First-principles data

At the r2SCAN level, a (11-20)-oriented Ni2PdPt surface [R-3m, No. 166] (6.7 Å thick film) shows an E_surf of 2.03 J/m2. According to PBEsol, a (001)-oriented In6Ir4Sr surface [I-42m, No. 121] (15.0 Å thick film) has an E_surf of 1.41 J/m2. According to N12, the (111) surface plane of cadmium oxide (CdO) [Pm-3n, No. 223] (7.2 Å thick film) has an E_surf of 0.54 J/m2. In experiments on CdO (Fm-3m), the mean surface energy is 0.5 J/m² (rough surface enthalpy from heat of dissolution of powder, heat of solution calorimetry). At the r2SCAN level, a (100)-oriented CrRbI3 surface [C2/m, No. 12] (20.4 Å thick film) shows an E_surf of 0.10 J/m2.